[Cd(SO<sub>4</sub>)(OH)(H<sub>2</sub>O)<sub>3</sub>]− in water (distorted trigonal bipyramidal, singlet, ligand bound by 1 sulfuryl O; ligand, in any protonation state: sulfate) was studied in ωB97M-V/SMD//B3LYP-D4 with no outer waters, where its IAO net charge q(Cd) equals 1.56 e, its net charge on the SO<sub>4</sub> ligand from IAO population analysis equals -1.73 e, its mean IAO charge of the aqua ligands equals 0.00 e, its intrinsic atomic orbital (IAO) charge of the hydroxo ligand equals -0.82 e and its IAO charge on the most positive H equals 0.428 e.